Calculated properties

| formula | symmetry | method | inverse screening length [Å⁻¹] |
|---|---|---|---|
| calcium diiodide | P-3m1 | a fit to the RPA's screening (on r²SCAN's bands) | 1.17 |
| thallium(I) hexafluoroantimonate | R-3 | a fit to the RPA's screening (on r²SCAN's bands) | 1.36 |
| potassium iodide | P63/mmc | a fit to the RPA's screening (on r²SCAN's bands) | 1.14 |
| Se3SiTl2 | P-1 | a fit to the RPA's screening (on r²SCAN's bands) | 1.17 |
| Ba2ZnP2 | Ibam | a fit to the RPA's screening (on r²SCAN's bands) | 1.20 |
| O6Pb2TeZn | Fm-3m | a fit to the RPA's screening (on r²SCAN's bands) | 1.41 |
| sodium yttrium oxide | R-3m | a fit to the RPA's screening (on r²SCAN's bands) | 1.37 |